Q: What does r2SCAN+rVV10 give for C6H12PON3 (R3m)?
A: The Vzz(N) is -10.9 ×10²¹ V/m², the ηQ(N) is 0.19, the absolute value of the nuclear quadrupole coupling constant of nitrogen is 5.38 MHz and the highest-frequency N NQR line is 4.29 MHz.

Q: What does r2SCAN meta-GGA give for Zr4N3S (#194)?
A: The Vzz(S) is 4.42 ×10²¹ V/m², the ηQ(S) is 0.00, the absolute value of the nuclear quadrupole coupling constant of sulfur is 7.41 MHz and the highest-frequency S NQR line is 3.71 MHz.

Task: estimate the r2SCAN+U result for Eu2MnSi2O7 (#113).
Answer: Vzz(Eu) -13.0 ×10²¹ V/m², ηQ(Eu) 0.34, absolute value of the nuclear quadrupole coupling constant of europium 284 MHz, highest-frequency Eu NQR line 83.4 MHz, Vzz(Mn) 3.35 ×10²¹ V/m² and ηQ(Mn) 0.00

Q: What does r2SCAN meta-GGA give for Co4NiIn5 intermetallic (#123)?
A: The Vzz(Ni) is -0.52 ×10²¹ V/m², the ηQ(Ni) is 0.29, the absolute value of the nuclear quadrupole coupling constant of nickel is 2.04 MHz and the highest-frequency Ni NQR line is 1.03 MHz.

Task: estimate the r2SCAN meta-GGA result for La6Ag2Au intermetallic (#164).
Answer: Vzz(Ag) 3.18 ×10²¹ V/m² and ηQ(Ag) 0.00

Q: What does r2SCAN+rVV10 give for AgSbH2F8 (P-1)?
A: The Vzz(H) is 3.89 ×10²¹ V/m², the ηQ(H) is 0.01, the absolute value of the nuclear quadrupole coupling constant of hydrogen is 0.269 MHz and the highest-frequency H NQR line is 0.202 MHz.

Task: estimate the r2SCAN meta-GGA result for NpNiAsN (P4/nmm).
Answer: Vzz(Ni) 1.68 ×10²¹ V/m², ηQ(Ni) 0.00, absolute value of the nuclear quadrupole coupling constant of nickel 6.56 MHz, highest-frequency Ni NQR line 3.28 MHz, Vzz(As) 3.65 ×10²¹ V/m² and ηQ(As) 0.00

Q: What does r2SCAN+rVV10 give for Cd(SH)2 (#2)?
A: The Vzz(Cd) is 5.25 ×10²¹ V/m² and the ηQ(Cd) is 0.46.

Task: estimate the r2SCAN meta-GGA result for strontium rhodium copper germanide (Sr2Rh2CuGe3) (#38).
Answer: Vzz(Cu) 7.14 ×10²¹ V/m², ηQ(Cu) 0.75, absolute value of the nuclear quadrupole coupling constant of copper 38.0 MHz and highest-frequency Cu NQR line 20.7 MHz

Q: What does r2SCAN+rVV10 give for C6H16BrN (#4)?
A: The Vzz(N) is 1.87 ×10²¹ V/m², the ηQ(N) is 0.85, the absolute value of the nuclear quadrupole coupling constant of nitrogen is 0.926 MHz, the highest-frequency N NQR line is 0.892 MHz, the Vzz(Br) is -4.75 ×10²¹ V/m² and the ηQ(Br) is 0.42.

Q: What does r2SCAN meta-GGA give for Ti3Pd2Cu intermetallic (#65)?
A: The Vzz(Pd) is -2.16 ×10²¹ V/m², the ηQ(Pd) is 0.50, the absolute value of the nuclear quadrupole coupling constant of palladium is 34.5 MHz, the highest-frequency Pd NQR line is 9.92 MHz, the Vzz(Cu) is -2.06 ×10²¹ V/m² and the ηQ(Cu) is 0.43.

Q: What does r2SCAN meta-GGA give for Y5Au4In intermetallic (#123)?
A: The Vzz(In) is -6.19 ×10²¹ V/m², the ηQ(In) is 0.00, the absolute value of the nuclear quadrupole coupling constant of indium is 115 MHz and the highest-frequency In NQR line is 19.2 MHz.

Q: What does r2SCAN meta-GGA give for Pd8PtIn2 (C2/m)?
A: The Vzz(In) is 4.35 ×10²¹ V/m², the ηQ(In) is 0.98, the absolute value of the nuclear quadrupole coupling constant of indium is 81.3 MHz and the highest-frequency In NQR line is 12.4 MHz.

Q: What does r2SCAN meta-GGA give for yttrium palladium germanide (YPd4Ge12) (#204)?
A: The Vzz(Y) is 0.00 ×10²¹ V/m², the Vzz(Pd) is 2.42 ×10²¹ V/m², the ηQ(Pd) is 0.00, the absolute value of the nuclear quadrupole coupling constant of palladium is 38.6 MHz, the highest-frequency Pd NQR line is 11.6 MHz and the Vzz(Ge) is 4.48 ×10²¹ V/m².

Q: What does r2SCAN+rVV10 give for Ag2IF·H2O (#4)?
A: The Vzz(O) is -9.16 ×10²¹ V/m², the ηQ(O) is 0.99, the absolute value of the nuclear quadrupole coupling constant of oxygen is 5.67 MHz, the highest-frequency O NQR line is 1.50 MHz, the Vzz(I) is -24.7 ×10²¹ V/m² and the ηQ(I) is 0.67.

Q: What does r2SCAN+rVV10 give for rubidium potassium tin bromide (Rb2KSnBr5) (#36)?
A: The Vzz(K) is 1.40 ×10²¹ V/m², the ηQ(K) is 0.51, the absolute value of the nuclear quadrupole coupling constant of potassium is 2.04 MHz, the highest-frequency K NQR line is 1.06 MHz, the Vzz(Sn) is 5.66 ×10²¹ V/m² and the ηQ(Sn) is 0.51.